crystal  symmetry  system  method  remark  result
Cu  Fm-3m  solute Ru on the (111) surface, unreconstructed, with the A step (close-packed, with a square microfacet), on the vicinal (557) surface with terraces 12.4 Å wide, one Ru per 7.6 Å of step  r²SCAN+rVV10 on rescaled PBEsol geometries  not checked against measurements  binding energy to the step (from its best terrace site to its best step site, positive if it gathers at steps) 0.11 eV; change in the step energy per length (on moving the Ru from the terrace to the step) -14 meV/Å; log10 of the ratio of its best step site's occupancy to its best terrace site's (dilute Boltzmann estimate at 25 °C) 1.8; log10 of the ratio of its best step site's occupancy to its best terrace site's (dilute Boltzmann estimate at 200 °C) 1.1; log10 of the ratio of its best step site's occupancy to its best terrace site's (dilute Boltzmann estimate at 400 °C) 0.8
nickel  #225  foreign Au atom on the (111) crystal face, unreconstructed, with the B step (close-packed, with a triangular microfacet), on the vicinal (332) surface with terraces 11.3 Å wide, one Au per 7.3 Å of step  DFT (PBEsol)  not checked against measurements  binding energy to the step (from its best terrace site to its best step site, positive if it gathers at steps) 0.21 eV; change in the step energy per length (on moving the Au from the terrace to the step) -29 meV/Å; log10 of the ratio of its best step site's occupancy to its best terrace site's (dilute Boltzmann estimate at 25 °C) 3.5; log10 of the ratio of its best step site's occupancy to its best terrace site's (dilute Boltzmann estimate at 200 °C) 2.2; log10 of the ratio of its best step site's occupancy to its best terrace site's (dilute Boltzmann estimate at 400 °C) 1.6
ruthenium  #194  foreign Au atom on the (0001) crystal face, unreconstructed, with the B step (close-packed, with a triangular microfacet), on the vicinal (01-19) surface with terraces 10.5 Å wide on average, between A and B steps in turn, one Au per 8.1 Å of step  RPBE on rescaled PBEsol geometries  not checked against measurements; a single point with large forces left, so relaxing it would change the energy  binding energy to the step (from its best terrace site to its best step site, positive if it gathers at steps) 0.20 eV; change in the step energy per length (on moving the Au from the terrace to the step) -24 meV/Å; log10 of the ratio of its best step site's occupancy to its best terrace site's (dilute Boltzmann estimate at 25 °C) 3.4; log10 of the ratio of its best step site's occupancy to its best terrace site's (dilute Boltzmann estimate at 200 °C) 2.1; log10 of the ratio of its best step site's occupancy to its best terrace site's (dilute Boltzmann estimate at 400 °C) 1.5
Pd  Fm-3m  solute Cd on the (111) surface, unreconstructed, with the A step (close-packed, with a square microfacet), on the vicinal (557) surface with terraces 13.4 Å wide, one Cd per 8.2 Å of step  DFT (PBEsol)  not checked against measurements  binding energy to the step (from its best terrace site to its best step site, positive if it gathers at steps) 0.12 eV; change in the step energy per length (on moving the Cd from the terrace to the step) -15 meV/Å; log10 of the ratio of its best step site's occupancy to its best terrace site's (dilute Boltzmann estimate at 25 °C) 2.1; log10 of the ratio of its best step site's occupancy to its best terrace site's (dilute Boltzmann estimate at 200 °C) 1.3; log10 of the ratio of its best step site's occupancy to its best terrace site's (dilute Boltzmann estimate at 400 °C) 0.9
molybdenum  #229  foreign Ru atom on the (110) crystal face, unreconstructed, with the step along [1-11], on the vicinal (5 4 -1) surface with terraces 11.5 Å wide, one Ru per 8.1 Å of step  r²SCAN+rVV10 on rescaled PBEsol geometries  not checked against measurements  binding energy to the step (from its best terrace site to its best step site, positive if it gathers at steps) 0.22 eV; change in the step energy per length (on moving the Ru from the terrace to the step) -27 meV/Å; log10 of the ratio of its best step site's occupancy to its best terrace site's (dilute Boltzmann estimate at 25 °C) 3.8; log10 of the ratio of its best step site's occupancy to its best terrace site's (dilute Boltzmann estimate at 200 °C) 2.4; log10 of the ratio of its best step site's occupancy to its best terrace site's (dilute Boltzmann estimate at 400 °C) 1.7
silver  #225  S atom adsorption on the (111) surface, unreconstructed, with the A step (close-packed, with a square microfacet), on the vicinal (557) surface with terraces 14.1 Å wide, one S per 8.6 Å of step  r²SCAN+rVV10 on rescaled PBEsol geometries  not checked against measurements; sensitive to the k-mesh  binding energy to the step (from its best terrace site to its best step site, positive if it gathers at steps) 0.31 eV; change in the step energy per length (on moving the S from the terrace to the step) -36 meV/Å; log10 of the ratio of its best step site's occupancy to its best terrace site's (dilute Boltzmann estimate at 25 °C) 5.2; log10 of the ratio of its best step site's occupancy to its best terrace site's (dilute Boltzmann estimate at 200 °C) 3.3; log10 of the ratio of its best step site's occupancy to its best terrace site's (dilute Boltzmann estimate at 400 °C) 2.3